First-principles data

Task: estimate the r2SCAN+rVV10 result for the reaction SiH2(g) + H* → SiH3* (insertion in a surface bond) at a surface N atom on H-covered GaN(000-1) (H on three top atoms in four, 1.05 nm² cell).
Answer: zero-point energy correction to the activation energy from the adsorbed state -0.16 eV